Calculated properties

PBEsol gives a (11-20)-oriented AlYO3 surface (space group P3m1, No. 156) (6.6 Å film) an ionization potential of 5.20 eV.
HSE06@PBE gives a sheet of Sb2Te3 an ionization potential of 5.16 eV.
SCAN gives a (100)-oriented ordered In0.8Al0.2P0.4As0.6 surface (space group C2, No. 5) (9.4 Å film) an ionization potential of 4.62 eV.
PBE+D3(BJ) predicts that a sheet of TiPt2S2Se4 (space group Cm) (1 layer) (remark: doubtful) has an ionization potential of 5.44 eV.